First-principles data

Q: What does MACE-MPA-0 (machine-learned potential) give for Al substituting for Si in Mn₂LaBSi₂ [P4/mmm] (on 1 of 8 sublattice sites)?
A: The substitution energy is 0.4 eV.